Calculated properties

## tetragonal ZnNiPtHf (100) in I-4m2, No. 119, 7.9 Å thick
r²SCAN results
γ_surf: 1.97 J m-2

## tetragonal Hf3Mg5 (110) in P4/mmm, No. 123, 6.6 Å thick
r²SCAN results
γ_surf: 1.28 J m-2

## tetragonal Al2Ru (001) in I4/mmm, No. 139, 16.8 Å thick
PBEsol results
γ_surf: 1.79 J m-2

## monoclinic ordered MoSi0.5Ge1.5 (010) in Cm, No. 8, 9.8 Å thick
LDA results
remark: doubtful: it includes the strain energy of another functional's geometry
γ_surf: 2.48 J m-2

## cubic vanadium (0001) in Im-3m, No. 229, 10.6 Å thick
MEAM (force field) results
γ_surf: 2.72 J m-2
observed: V (bcc, Im-3m): mean surface energy = 2.5 J/m²

## rhombohedral PtCo2Ir (11-20) in R-3m, No. 166, 7.9 Å thick
SOGGA results
remark: doubtful: it includes the strain energy of another functional's geometry
γ_surf: 2.85 J m-2

## NbW2Mo8 in C2/m, (100) surface, 11.2 Å film
PBEsol results
γ_surf: 3.82 J m-2

## Ag3Al in P-6m2, (11-20) surface, 8.7 Å film
HISS results
remark: doubtful: it includes the strain energy of another functional's geometry
γ_surf: 1.00 J m-2

## orthorhombic Ag5Se2S (100) in Imm2, No. 44, 6.6 Å thick
r²SCAN results
remark: doubtful: it includes the strain energy of another functional's geometry
γ_surf: 0.29 J m-2

## CaBiO2I in I4mm, (100) surface, 9.9 Å film
r²SCAN results
γ_surf: 0.78 J m-2

## Ag2H2F5 in Immm, (100) surface, 7.1 Å film
OFR2 results
remark: doubtful: it includes the strain energy of another functional's geometry
γ_surf: 0.35 J m-2

## tetragonal AlPt2MgBa (100) in I-4m2, No. 119, 6.4 Å thick
r2SCAN+SOC results
remark: doubtful: it includes the strain energy of another functional's geometry
γ_surf: 1.01 J m-2

## RhCu2 in P-3m1, (0001) surface, 6.3 Å film
BLYP results
remark: doubtful: it includes the strain energy of another functional's geometry
γ_surf: 1.01 J m-2

## YMoN3 in P21/m, (110) surface, 8.9 Å film
LDA results
remark: doubtful: it includes the strain energy of another functional's geometry
γ_surf: 1.15 J m-2

## orthorhombic Pd3Ti2 (110) in Cmcm, No. 63, 13.3 Å thick
HSE06 results
remark: doubtful: it includes the strain energy of another functional's geometry
γ_surf: 1.84 J m-2

## double perovskite OsCoSr2O6 (100) in I4/m, No. 87, 8.2 Å thick
SOGGA results
remark: doubtful: it includes the strain energy of another functional's geometry
γ_surf: 1.25 J m-2

## rhombohedral Hf4C3 (10-11) in R-3m, No. 166, 5.6 Å thick
r²SCAN results
γ_surf: 3.28 J m-2

## Ti3Co2Al3 in P-62m, (10-10) surface, 17.4 Å film
vdW-DF-cx results
remark: doubtful: it includes the strain energy of another functional's geometry
γ_surf: 2.66 J m-2

## orthorhombic Mo2TaTi (001) in Cmcm, No. 63, 9.0 Å thick
TM results
remark: doubtful: it includes the strain energy of another functional's geometry
γ_surf: 2.78 J m-2

## L12 Pd3Fe (311) in Pm-3m, No. 221, 6.9 Å thick
MEAM (force field) results
γ_surf: 2.02 J m-2

## tetragonal Rh2Cr (101) in I4/mmm, No. 139, 12.9 Å thick
MS-PBEl results
remark: doubtful: it includes the strain energy of another functional's geometry
γ_surf: 2.63 J m-2

## tetragonal In2AsBi (110) in I-42d, No. 122, 9.2 Å thick
sX-LDA results
remark: doubtful: it includes the strain energy of another functional's geometry
γ_surf: 0.48 J m-2

## tetragonal MoHfN (100) in P4/nmm, No. 129, 9.5 Å thick
PBEsol results
γ_surf: 3.25 J m-2

## hexagonal In3AuSr3Ge2 (10-10) in P-62m, No. 189, 19.6 Å thick
r²SCAN results
γ_surf: 0.77 J m-2